Computed values

Ba4GeP in I41/amd / r2SCAN / formation energy: -0.8 eV/atom